Computed values

r2SCAN gives the fcc Ir(111) – a-W2C – fcc Ir(111) junction, a-W2C melt-quenched and about 10 Å thick (lowest-energy configuration among 3 small samples, ordered bottom → top, parallel close-packed directions, leads aligned to each other) (remark: a learned potential made the glass) a mean net Bader charge on interlayer W of 0.85 e and a mean net Bader charge on interlayer C of -1.39 e.
r2SCAN predicts that the CsCl-type NiAl(110) / about 10 Å of melt-quenched W2N / CsCl-type NiAl(110) junction (3 small samples computed, value for the lowest in energy, bottom layer written first and top layer last, close-packed atomic rows parallel) (remark: a learned potential made the glass; the film has reacted with the leads) has a mean net Bader charge on interlayer W of 0.65 e and a mean net Bader charge on interlayer N of -1.59 e.
r2SCAN predicts that the hcp Ru(0001) / ~10 Å melt-quenched W2N / hcp Ru(0001) junction (3 small samples computed, value for the lowest in energy, bottom layer written first and top layer last, close-packed atomic rows parallel) (remark: a learned potential made the glass) has a mean net Bader charge on interlayer W of 0.84 e and a mean net Bader charge on interlayer N of -1.51 e.